Computed values

## orthorhombic Mg4SrBa (Imm2)
LDA results
remark: doubtful: it includes the strain energy of another functional's geometry
formation enthalpy: 0.0 eV per atom

## cubic RhIrHfSc (F-43m)
rSCAN results
formation enthalpy: -1.1 eV per atom

## LaLuP2 (R-3m)
LDA results
remark: doubtful: it includes the strain energy of another functional's geometry
formation enthalpy: -1.5 eV per atom

## trigonal In4PAsSb2 (P3m1)
HSE06 results
formation enthalpy: -0.2 eV per atom

## tetragonal Lu2SrS2H4 (I4/mmm)
r²SCAN results
formation enthalpy: -1.3 eV per atom

## CaCd3O4 (Pm-3m)
PBEsol results
formation enthalpy: -1.6 eV per atom

## orthorhombic BiSbS2O2 (Cmcm)
SOGGA results
formation enthalpy: -0.8 eV per atom

## rhombohedral Al2GaIn2As5 (R3m)
r2SCAN+D3(BJ)-ATM results
formation enthalpy: -0.5 eV per atom

## tetragonal AlAuPd2 (P4/mmm)
SG4 results
formation enthalpy: -0.6 eV per atom

## hexagonal Y2S (P6_3mc)
LDA results
formation enthalpy: -1.5 eV per atom

## cubic CuAgLaSr (F-43m)
PBEsol results
formation enthalpy: -0.1 eV per atom

## YCuIn5 (P4/mmm)
LDA results
formation enthalpy: -0.3 eV per atom

## In2Al2PAs3 (R3m)
PBEsol results
formation enthalpy: -0.3 eV per atom

## tetragonal Ca3SbBr2Cl (P4/mmm)
r²SCAN results
formation enthalpy: -2.1 eV per atom

## Cu2HgGeS2Se2 (C2)
HSE06 results
formation enthalpy: -0.4 eV per atom

## trigonal Al3RhTi2 (P3m1)
r²SCAN results
formation enthalpy: -0.3 eV per atom

## KYIn2I5Cl (P1)
PET-OMAD-S (machine-learned potential) results
formation enthalpy: -1.2 eV per atom

## LuPd (Cmcm)
PET-MAD-S 1.6 (machine-learned potential) results
formation enthalpy: -0.9 eV per atom

## cubic Al2ScLa (Fm-3m)
PBEsol results
formation enthalpy: -0.4 eV per atom

## trigonal PtNiAs2 (P-3m1)
PBEsol results
formation enthalpy: -0.3 eV per atom

## monoclinic BeMg2Se3 (Cc)
HSE06 results
formation enthalpy: -1.2 eV per atom

## CuNiP (P4/nmm)
PET-OMat-S (machine-learned potential) results
formation enthalpy: -0.3 eV per atom

## tetragonal Cu6AlIr (P4/mmm)
MS-B86bl results
remark: doubtful: it includes the strain energy of another functional's geometry
formation enthalpy: -0.1 eV per atom

## V2PtS2Se4 (P3m1)
r2SCAN+rVV10 results
formation enthalpy: -0.7 eV per atom